First-principles data

According to r²SCAN+D3(BJ), HfSn2S4Se2 (space group Cm) has a cell volume per atom of 24.1 Å3/atom.

According to r2SCAN, K2Na2TiTe4 (space group C222) (-2% biaxial strain in the (100) plane) has a cell volume per atom of 39.6 Å3/atom.